First-principles data

4H-SiC (space group P63mc), Ti on Si's site next to a vacancy of C, 4H polytype, charge +1, spin 1/2, on the hexagonal site of C and the quasi-cubic site of Si, about Cs symmetry, nucleus: Si with 4 C at 1.89 to 1.91 Å, 3.37 Å from the atom with the most spin
functional: PBEsol on HSE06 geometries
remark: the isotropic part lacks core polarization
isotropic ²⁹Si hyperfine coupling a: -12.0 MHz
axial ²⁹Si hyperfine coupling b (A∥ = a + 2b): -0.75 MHz

Cl⁻ formation via the gas-phase ion-pair process FeCl + e → Cl⁻ + Fe⁺ + e
functional: B2GP-PLYP-D3(BJ)//ωB97X-D3(BJ)
remark: not checked against measurements; a ground state's spin is unsure
thermochemical threshold energy at 0 K: 7.68 eV

Si-O scission by HF with H3PO4 (aqueous, SiO2 modeled as the cluster Si(OH)2F-OSi(OH)3), 3 further explicit waters, etchant at 1 mol/L, its parts already together, associative path
functional: PBE0-D3(BJ)/SMD//B3LYP-D4
remark: this method missed its lab check
Gibbs energy barrier at 25 °C (largest rise from the reactants or any minimum reached first): 40.3 kJ/mol
log10 of the Eyring rate per bond in s⁻¹ (25 °C, 1 mol/L of preassociated etchant): 5.7

coherently strained In0.5Al0.5As on In0.5Ga0.5As(001), Ga atom (bonded to 4 As at 2.49 Å; 8.1 Å into the In0.5Ga0.5As from the interface) in a stack
functional: r²SCAN ΔSCF on HSE06 geometries
remark: atoms' shifts narrowly missed their lab check; one small model of the interface; the alloy is an ordered stand-in
core-level Ga 2p binding-energy shift (relative to the mean line inside the In0.5Ga0.5As): 0.00 eV

free pair of neutral hydrogen and tantalum atoms, lowest electronic state found, relative to the separate atoms
functional: scalar-relativistic Hartree-Fock
remark: not checked against measurements
interaction energy (0.3 Å apart): 491.3 eV
interaction energy (0.35 Å apart): 336.7 eV
interaction energy (0.4 Å apart): 239.3 eV

polar Pca2₁ phase of ZrO2 with 6.25 cat.% Sc and compensating vacancies on 1.56% of O sites, clamped to the polar phase's (111) plane at -2% biaxial strain, in its own lowest orientation, one quasi-random Zr30Sc2O63 cell
functional: r²SCAN+rVV10
mean Bader charge of Sc: 2.11 e
mean Bader charge of Zr: 2.68 e
mean Bader charge of O: -1.34 e

clean ruthenium (0001) surface, reaction [C4H7O]* + Ru(tmm)(CO)3 → [C4H7O]Ru(tmm)(CO)2* + CO (Ru(tmm)(CO)3 = tricarbonyl(trimethylenemethane)ruthenium) at a full inhibitor layer of butanal (bound by butanal → C4H7O* + ½ H2; 3.8 per nm²), 1.57 nm² cell
functional: r²SCAN+rVV10
remark: not checked against measurements
reaction energy (from the separated reactants to the adsorbed products): -0.23 eV
reaction energy (from the separated reactants to the separated products): 1.22 eV

a-Al2O3/a-InGaZnO4 stack, O atom (bonded to 1 Al at 1.81 Å and 2 In at 2.02 to 2.15 Å; 1.9 Å into the amorphous InGaZnO4 from the interface) in a stack
functional: HSE06 ΔSCF
remark: atoms' shifts narrowly missed their lab check; one small model of the interface
core-level O 1s binding-energy shift (relative to the mean line inside the amorphous InGaZnO4): -1.10 eV

InGaZnO4 in the amorphous state, Ga atom (with a share of the trapped electrons; neighbours O at 1.86, 1.90 and 1.94 Å; nearest metal Ga at 2.46 Å; 5.19 Å from the defect) at an O vacancy holding one H (charge -1; as H on metal; the missing O was bonded to 2 In and 2 Zn; nearest metals In at 2.0 Å, Zn at 2.0 Å, In at 2.5 Å, Zn at 2.8 Å and Ga at 3.6 Å)
functional: LAK on r²SCAN geometries
remark: such values missed their lab check; a learned potential made the glass; it may ionize in a larger cell; metals trap two of the electrons, and in HSE06 such forms are almost never as stable as charge +1
quadrupole coupling C_Q of ⁷¹Ga: -19.6 MHz
field-gradient asymmetry η: 0.57

amorphous indium gallium zinc oxide with an atomic ratio of In:Ga:Zn = 1:1:2, O atom (bonded to 3 In and 1 Zn; 2.79 Å from the defect) at an O vacancy holding two H (charge +2; as one H on metal and a hydroxyl; the missing O was bonded to 3 In and 1 Zn; nearest metals Zn at 1.9 Å, In at 2.0 Å, In at 2.3 Å, In at 2.9 Å and Zn at 3.7 Å)
functional: HSE06 on r²SCAN geometries
remark: such values missed their lab check; a learned potential made the glass
quadrupole coupling C_Q of ¹⁷O: 3.30 MHz

the fourth transition state in the aqueous oxidation of the In-P bond of In(OH)2(H2O)-PH2 (a cluster model of InP) by HO2⁻, 3 further explicit waters, etchant at 1 mol/L, multistep oxidation; at this point: In-P breaks
functional: ωB97M-V/SMD//B3LYP-D4
In-P Wiberg bond order (bond to the leaving group): 0.13
intrinsic atomic orbital charge on the central In: 1.53 e
intrinsic atomic orbital charge on the leaving P: 0.57 e

Ir(111) surface with a 1/4 ML (2×2) oxygen overlayer in fcc hollow sites, surface Ir atom (bonded to 9 Ir, and to O of the adsorbate; 1.2 Å below the adsorbate-free surface's top heavy atom; one of 2 alike) beside intact adsorbed CF3COOH, coverage 0.98 per nm²
functional: r²SCAN ΔSCF on r²SCAN+rVV10 geometries
remark: its lab check passed, but had no case like this; at best metastable, as a reacted form is lower; a bond of the surface opens
core-level Ir 4f7/2 binding energy (from the Fermi level, calibrated to one measured line): 60.69 eV
core-level Ir 4f7/2 binding-energy shift (relative to the substrate's own line): -0.12 eV
initial-state part of the Ir 4f7/2 shift (relative to the substrate's own line): -0.15 eV
final-state (screening) part of the Ir 4f7/2 shift (relative to the substrate's own line): 0.03 eV

wurtzite GaN with 16.7% Lu on the cation sublattice, (0001) film at 0% biaxial strain, one quasi-random Ga40Lu8N48 cell, uniform polarization reversal through the layered hexagonal structure
functional: DFT-LDA
remark: not checked against measurements
switching barrier: 452.6 meV per formula unit
energy of the reversed state relative to the start, with the dopants left in place: 1.5 meV per formula unit
spontaneous polarization (half the charge switched along c): 125.6 μC/cm²

Ca single atom on pristine 1H-phase MoTe2 monolayer, free-standing
functional: RPBE on r²SCAN+rVV10 geometries
remark: the same calculation in r2SCAN+rVV10 missed its lab check
binding energy (at its deepest site, against the free atom, positive if bound): 0.46 eV
energy relative to the free atom (at the transition state for passing through): 1.61 eV

cubic In2O3 (Ia-3) doped with 1.9×10²¹ cm⁻³ H (4.17% of the O sites), periodic array of neutral dopants, at the undoped r2SCAN lattice, no spin-orbit coupling
functional: HSE06 on r²SCAN geometries
remark: this method missed its lab check
calculated change in the band gap (undoped host with as many electrons in jellium): -0.203 eV
rise of the absorption edge (undoped host with as many electrons in jellium): 1.597 eV
optical effective mass (undoped host with as many electrons in jellium): 0.428 m_e
unscreened plasma energy (undoped host with as many electrons in jellium): 2.48 eV

organosilicate glass (SiCOH) with CH3/Si = 1 (Si22C22O33H66 model), reaction Si-CH3 + HF → Si-F + CH4 of one molecule with one Si-CH3 bond, at one 1.84 Å bond picked as typical, with the attacked Si bonded to 3 O and 1 C, and the leaving C to 3 H and 1 Si at angles of 110°, 111° and 113° to the bond
functional: rev-vdW-DF2 on r²SCAN+rVV10 geometries
remark: barely checked against measurements; the glass is a bond-switching model; probably about 0.2 eV too low, to judge by coupled cluster on molecules
transition-state energy (relative to the free gas and the empty glass): 1.49 eV
activation barrier (from the molecule's lowest state beside the bond): 1.98 eV